We ran r²SCAN+rVV10 on a free-standing (011) slab of polar orthorhombic (Pca21) ZrO₂ with 5 cation layers (polar axis [001], no adsorbates) (remark: not checked against measurements) and found that its energy of the crystal that it was cut from relative to the bulk monoclinic (P21/c) phase is 34.8 meV per cation.
When a free-standing (001) film of 6 cation layers cut from polar orthorhombic (Pca21) Hf0.5Zr0.5O2 (polar axis c, Hf and Zr in alternate planes, with 2 HF taken up on each face per 26 Å² cell, faces named by its polarization as cut) is calculated with one-shot HSE06 on r²SCAN+rVV10 orbitals and geometries (remark: not checked against measurements), the energy of the crystal that it was cut from relative to the bulk monoclinic (P21/c) phase is 66.7 meV per cation.
We ran r²SCAN+rVV10 on a free-standing (101) film of 8 cation layers cut from polar orthorhombic (Pca21) HfO2 (polar axis c, with 3 HF taken up on each face per 36 Å² cell) (remark: not checked against measurements) and found that its energy of the crystal that it was cut from relative to the bulk monoclinic (P21/c) phase is 44.8 meV per cation.